the gas-phase reaction MoCp(CO)2(NO) → Mo(CO)2(NO) + Cp by a collision-limit estimate on CCSD(T)//PBE0-D3(BJ) (remark: not checked against measurements; a large T1 diagnostic; the program warned about an electronic state) -> log10 of the upper-bound first-order rate constant (s⁻¹) in the high-pressure limit at 200 °C -38.5, log10 of the upper-bound first-order rate constant (s⁻¹) in the high-pressure limit at 300 °C -28.1, log10 of the upper-bound first-order rate constant (s⁻¹) in the high-pressure limit at 400 °C -20.8